DFT results

| formula | case | functional | remark | result |
|---|---|---|---|---|
| wurtzite AlN | boron–lithium complex (B_Al–Li_Al), minimum-energy configuration at every charge state | HSE06 hybrid DFT | not checked against measurements | transition level ε(0/−) measured from the VBM 1.16 eV; pressure coefficient of ε(0/-1) − EV 0 meV/GPa; pressure coefficient of the (0/-1) transition level relative to the conduction band, as depth below the CBM 44 meV/GPa |
| amorphous In-Ga-Zn-O (In:Ga:Zn = 4:1:1) | In atom (bonded to 5 O; 3.07 Å from the defect) at an O vacancy holding one H (charge +1; as H on metal; the missing O was bonded to 3 In and 1 Ga; nearest metals In at 2.2 Å, In at 2.2 Å, In at 2.3 Å, Ga at 2.4 Å and In at 3.1 Å) | HSE06 on r2SCAN geometries | such values missed their lab check, which had only other elements; a learned potential made the glass | C_Q(¹¹⁵In) -83 MHz |
| bare bixbyite In2O3(111) | surface In atom (bonded to 5 O, and to N of the adsorbate; 0.7 Å below the adsorbate-free surface's top heavy atom; one of 2 alike) beside the adsorbed product of the step SiMe3(NMe2) → SiMe3* + NMe2*, coverage 0.56 per nm² | HSE06 ΔSCF on r2SCAN+rVV10 geometries | its lab check passed, but had no case like this; its calibration, in a metal, may not carry over; the product may have lower forms | binding energy Eb of the indium 3d5/2 level with respect to the vacuum level of the surface without adsorbates (calibrated to one measured line) 449.08 eV |
| oxygen-deficient Bi-doped rutile TiO2 (2 Ti-site Bi and 1 O vacancy in 8 f.u.) | single-domain Cm phase, lowest-energy configuration sampled, clamped at its stress-free lattice, 0 K, parent rutile axes ordered a ≤ b | DFT-LDA | the same calculation in r2SCAN+rVV10 missed its lab check; the cell is polar, so this may be a frozen ferroelectric's response; undoped rutile TiO2 comes out much too soft | mean static dielectric constant ε0 34.2; static dielectric tensor component εaa 31.5; static permittivity εb 31.5; static relative permittivity along the c axis 39.5 |